Task: estimate the the learned potential PET-OMat (on structures that it relaxed and DFT didn't) result for Ac2 Ce2 O7 (Fd3̄m, No. 227) (ion: O, by: vacancy).
Answer: O vacancy migration barrier from a machine-learned potential 0.68 eV and E_m(V_O) for 3D percolation (MLIP) 0.91 eV

Task: estimate the r2SCAN+rVV10 result for Be3Ga7AlI16 (P1).
Answer: ρ_calc 4.48 g/cm3 and signed distance to the hull of all other phases (positive above) 58 meV/atom

Q: What does r2SCAN meta-GGA give for Ni4 Sm1 Sn1 (Cmmm, No. 65) (remark: 4f moments left out)?
A: The magnetic moment is 0.0 μB per atom.

Task: estimate the r2SCAN meta-GGA result for Ir1 Si2 (P4/mmm, No. 123).
Answer: V/N 15 Å3/atom

Q: What does r2SCAN+rVV10 give for Br3 Cs1 Pb1 (P4/mbm, No. 127)?
A: The magnetic moment is 0.0 μB per atom.

Task: estimate the DFT (PBE) result for Cs1 Ni2 P2(001) (I4/mmm, No. 139) (alternative termination, non-spin-polarized).
Answer: surface energy γ 0.5 J m⁻²

Task: estimate the PBE (frozen lattice) result for the Zn knock-out event in GaP at −2% lattice strain.
Answer: displacement energy E_d 7.86 eV, minimum electron kinetic energy for displacement (E_min) 196 keV, formation energy of the Frenkel defect 6.40 eV and barrier for return to the original site 1.46 eV

Q: What does r2SCAN meta-GGA give for the (102) surface of PdPtCu (I4mm)?
A: The surface energy γ is 1.8 J m⁻².